Calculated properties

Mg2Cd6TeSSe6 (P1) | HSE12 (remark: doubtful: it includes the strain energy of another functional's geometry) | energy of mixing from MgCd3SSe3 and MgCd3TeSe3 in the Cm structure: 0.897 meV/atom